Simulation summary

[LDA] rock salt barium monoxide: relative total energy (P63/mmc phase taken as zero) = 3.88 meV/atom
[r2SCAN-L] AuSn intermetallic (Cmcm, orthorhombic) (remark: doubtful: it includes the strain energy of another functional's geometry): relative total energy (P63/mmc phase taken as zero) = 28.61 meV/atom
[HSE06] ZrAs (P63/mmc), started as NiAs type (remark: doubtful: it includes the strain energy of another functional's geometry): relative total energy (P63/mmc phase taken as zero) = 75.29 meV/atom
[PET-OMat-S (machine-learned potential)] lanthanum trialuminide (LaAl3) (R-3m, rhombohedral): relative total energy (P63/mmc phase taken as zero) = 50.79 meV/atom
[PET-OMat-S (machine-learned potential)] SnCu intermetallic (R-3m, rhombohedral): relative total energy (P63/mmc phase taken as zero) = 146.8 meV/atom
[HSE06] BN (F-43m) (remark: doubtful: it includes the strain energy of another functional's geometry): relative total energy (P63/mmc phase taken as zero) = 30.27 meV/atom